Calculated properties

Crystal, Case, Theory, Forward activation barrier from the adsorbed reactant [eV]
the reaction RuO(acac)* → Ru(acac)* + O* on Ru(10-11), acac: acetylacetonate, RPBE//rev-vdW-DF2, 0.30
scission of surface-bound Mo(CH2CHCH2)(CO)2 into surface-bound Mo(CH2CHCH2)(CO) and CO on Mo(110), -, RPBE//rev-vdW-DF2, 0.02